First-principles data

At the PBEsol level, a neutral Zr vacancy (4-fold site) in LaZr2NbO8 (space group C2) (24-atom cell) (remark: doubtful: the cell isn't fully relaxed) shows a total spin magnetic moment of the cell of 4.002 μ_B and a largest local magnetic moment (spin contribution) of 0.485 μ_B.

At the r2SCAN level, Ge substituting for V in scheelite-type LuVO4 (space group I41/a) (1 in 4) shows a total spin magnetic moment of the cell of 1 μ_B and a largest local magnetic moment (spin contribution) of 0.128 μ_B.

According to HISS, Si substituting for Ga (site 1 of 3) in MnGa (space group R-3m) (1 in 13) (remark: doubtful) has a total spin magnetic moment of the cell of 45.49 μ_B.

At the PBEsol level, triclinic Ni6V6O19Cl2 (space group P1) (two solute atoms far from each other) shows a total spin magnetic moment of the cell of 10 μ_B and a largest local magnetic moment (spin contribution) of 1.455 μ_B.

According to PBEsol+SOC, Br(O) (next to 1 Te) in γ-TeO2 (space group P2_12_12_1) (1 out of 16) has a total spin magnetic moment of the cell of 0.989 μ_B, a largest local magnetic moment (spin contribution) of 0.344 μ_B and a highest atom-resolved orbital moment m_L in absolute value of 0.011 μ_B.

At the r2SCAN level, Va(Se)^0 (site 1 of 2) in triclinic MnGa2S2Se2 (space group P1) (35-site supercell) shows a total spin magnetic moment of the cell of 25 μ_B and a largest local magnetic moment (spin contribution) of 4.406 μ_B.

According to PBEsol, As(O) (site 2 of 3) in orthorhombic Y4S3O4 (space group Amm2) (1 out of 12) (remark: doubtful) has a total spin magnetic moment of the cell of 0.111 μ_B and a largest local magnetic moment (spin contribution) of 0.044 μ_B.

At the v2-sregTM level, Te(I) (site 2 of 3) in orthorhombic Zr2I5Cl (space group Amm2) (20% Te substitution) (remark: doubtful) shows a total spin magnetic moment of the cell of 0.497 μ_B and a largest local magnetic moment (spin contribution) of 0.146 μ_B.

According to r2SCAN, Va(Ca)^0 in orthorhombic CaAl2S2Se2 (space group Cccm) (56-site supercell) (remark: doubtful) has a total spin magnetic moment of the cell of 0.498 μ_B and a largest local magnetic moment (spin contribution) of 0.039 μ_B.

According to rVV10, Sb(Si) in monoclinic Si2SSe3 (space group Cm) (8.33% Sb substitution) has a total spin magnetic moment of the cell of 1 μ_B and a largest local magnetic moment (spin contribution) of 0.177 μ_B.

According to r2SCAN, a neutral Sc vacancy in ScIn2N3 (space group Immm) (30-atom cell) has a total spin magnetic moment of the cell of 2.998 μ_B and a largest local magnetic moment (spin contribution) of 0.278 μ_B.

At the r²SCAN+D3(BJ) level, Sb(Te) (site 4 of 4) in hexagonal TaV3Te8 (space group P-6m2) (1 out of 24) (remark: doubtful) shows a total spin magnetic moment of the cell of 11.81 μ_B.